| Formula | Symmetry | System | Functional | Remark | Result |
|---|---|---|---|---|---|
| BaGdFe3B3F | P4/nmm | - | r2SCAN | - | formation energy -0.84 eV/atom |
| HfZr3Pd2 | P4mm | - | r2SCAN | - | formation energy -0.50 eV/atom |
| orthorhombic Ti4CaSiN3(001) surface | Pmma | - | r2SCAN | - | surface energy 0.33 J/m2 |
| cubic CuKTe | P2_13 | - | PBEsol, with faces that a learned potential relaxed and DFT didn't | - | formation energy of a 5 nm particle, from slabs that a learned potential relaxed and DFT didn't -0.413 eV per atom |
| monoclinic SnMgNa2Si4O12 | P2/c | substitutional F on the O site | the study of a defect in HSE06 (on r2SCAN's structures) | - | dopant donor level below the conduction-band bottom, by HSE06 1.46 eV; defect's acceptor level by HSE06, above the valence-band top 4.17 eV; defect's deepest level by HSE06, from the nearer band edge 1.46 eV |
| FeB-type thorium monosilicide(210) surface | - | - | r2SCAN+rVV10 | - | surface energy 1.40 J/m2 |
| tetragonal TbKCl4(211) surface | P4/nbm | against: Si | band alignment (HSE06, as a correction to r2SCAN+rVV10) | about 0.4 eV less on a face of like energy; 4f levels left out | barrier for holes from silicon by HSE06 at the most stable face 2.56 eV |
| tetragonal Be2SiC2 | P4_2/nmc | - | HSE06 | - | theoretical band gap 1.66 eV |